{"formula": "amorphous In-Ga-Zn-O (In:Ga:Zn = 1:3:2)", "case": "In atom (bonded to 5 O; 3.11 Å from the defect) at interstitial H (charge +1; as a hydroxyl; nearest metals Zn at 2.3 Å, In at 2.6 Å, Ga at 2.8 Å, Zn at 2.9 Å and Ga at 2.9 Å)", "xc": "r²SCAN", "remark": "such values missed their lab check, which had only other elements; a learned potential made the glass; includes a lasting rearrangement of the glass; the sign means little, as η is near 1", "quadrupole coupling C_Q of ¹¹⁵In [MHz]": -245, "field-gradient asymmetry η": 1}